Computed values

rigid-ion Morse (force field) predicts that Sr2TiSnO6 [Fm-3m] (remark: doubtful: the cell and its end members may not have kept one structure) has an enthalpy of mixing ΔH$_{mix}$ from the Pm$\bar{3}$m end members SrTiO$_3$ and SrSnO$_3$ of -2.790 meV per atom.